With r2SCAN, we obtain for Ni7Ge2Si (space group I4/mmm) an ε′(633 nm) of -9.8 and a dielectric loss factor ε″ at 633 nm wavelength of 18.
Calculations on the silver copper magnesium fluoride Ag2CuMgF6 (space group P2_1/c, monoclinic) with r2SCAN yield a VB1–VB2 splitting in the spin channel of the VBM of 0.36 eV.
Calculations on Sr2PdGa5 (space group Cmcm) with r2SCAN yield an unscreened free-carrier plasma energy ħω_p of 3.04 eV, a lowest principal unscreened plasma frequency of 2.13 eV, a lowest plasmon frequency of 12.17 eV, a −ε_1/ε_2 at 633 nm of 0.10, a fraction of incident sunlight absorbed by an opaque specimen of 38 % and a light transmittance τ_v of a 10 nm layer of 21 %.
Calculations on the cesium zinc americium telluride CsZnAmTe3 (space group Cmcm, orthorhombic) with r2SCAN+rVV10 yield a volume per atom of 36.6 Å³ per atom.
Calculations on YGeSe (space group P4/nmm, tetragonal) with r2SCAN yield an average partial charge on yttrium by Bader partitioning of 1.85 e, an average partial charge on germanium by Bader partitioning of -0.55 e and an average partial charge on selenium by Bader partitioning of -1.29 e.
Calculations on CoS2O8 (space group C2/m, monoclinic) with r2SCAN+U+rVV10 yield an elastic tensor component C44 of 8.8 GPa, an elastic tensor component C55 of 18.8 GPa, an elastic tensor component C66 of 8.1 GPa, an elastic tensor component C15 of -2.5 GPa, an elastic tensor component C25 of -1.8 GPa and an elastic tensor component C35 of -15.9 GPa.
Calculations on the sodium manganese indium sulfide Na3Mn2InS6 (space group P-1, triclinic) with HSE06 yield a calculated minimum direct energy gap of 1.70 eV.
Calculations on Ag2PbPdBr8 (space group P2/m) with r2SCAN+rVV10 yield a principal EFG component V_zz at the Ag site of 4.46 ×10²¹ V/m², a (V_xx − V_yy)/V_zz at the Ag site of 0.43, a principal EFG component V_zz at the Pb site of 18.1 ×10²¹ V/m² and a (V_xx − V_yy)/V_zz at the Pb site of 0.77.
Calculations on the lanthanum tin boride LaSnB12 (space group Fm-3m, cubic) with r2SCAN yield an elastic tensor component C11 of 443 GPa, an elastic tensor component C12 of 30.4 GPa and an elastic tensor component C44 of 66.2 GPa.
Calculations on intermetallic SrZn3In (space group I4mm, tetragonal) with r2SCAN yield an absorption cross section per unit volume of a small sphere in water from 400 to 700 nm of 22 μm²/μm³ and an absorption cross section per unit volume of a small sphere in water from 700 to 1350 nm of 5.0 μm²/μm³.
Calculations on intermetallic YScMg2Au4 (space group R-3m, rhombohedral) with r2SCAN yield an Y 4d contribution to N(E_F) in states per eV per Y atom of 0.87, a Sc 3d contribution to N(E_F) in states per eV per Sc atom of 0.96 and an Au 5d contribution to N(E_F) in states per eV per Au atom of 0.071.
With r2SCAN, we obtain for Ti2La2O5S2 (space group I4/mmm, tetragonal) a bandgap (r2SCAN, SOC not included) of 1.26 eV.
With r2SCAN, we obtain for the calcium aluminum silicide Ca3Al4Si6 (space group P-3m1, trigonal) a K_0 of 65 GPa.
Calculations on CrIr3 (space group P63/mmc) with r2SCAN yield a ρλ along the worst axis of 8.47 ×10⁻¹⁶ Ω m² and a charge-current spin polarization P_j of 40 %.
Calculations on Sr2PdIn8 (space group P4/mmm) with r2SCAN yield a plasma frequency ω_p of 4.96 eV, an rms Fermi velocity ⟨v_F²⟩^(1/2) of 7.66 ×10⁵ m/s, a ρ·λ of 16.7 ×10⁻¹⁶ Ω m², a minimum plasma energy ħω_p of 4.07 eV, a maximum Drude plasma frequency of 5.34 eV and a resistivity × MFP along the best axis of 15.0 ×10⁻¹⁶ Ω m².
Calculations on NbNaAs2O7 (space group P1, triclinic) with r2SCAN yield a calculated VBM–CBM gap of 3.44 eV.